With DFT-r2SCAN, we obtain for the (101̄) surface plane of BaSeO₃ (barium selenite) [No. 11] (outermost layer Se, subsurface 2 O) a position of filled surface states above the valence band edge of 0.18 eV and a mean in-plane tensile surface stress of 0.2 N/m.
Calculations on the (110) surface plane of Sr₂V₃O₈ [No. 12] (outermost layer O, subsurface O and SrV) with r2SCAN+U yield a shift of the outer O atoms toward the vacuum, relative to the slab midplane of -0.09 Å.
With r2SCAN with HSE06 band edges, we obtain for a S-on-F substitution (S_F) in AuOF [No. 148] (Δμ from equilibrium with the host's decomposition products) an E_form (EF at midgap) of 5.70 eV.
Calculations on a Hg antisite on the Ag site (Hg_Ag) in Ag₂HgI₄ (silver mercury iodide) [No. 111] (Δμ from equilibrium with the host's decomposition products) with r2SCAN+rVV10 with HSE06 band edges (remark: further charges may be stable) yield a defect formation energy of the +1 charge state for EF at the valence band edge of -0.72 eV and a defect formation energy of the -1 charge state for EF at the valence band edge of 2.34 eV.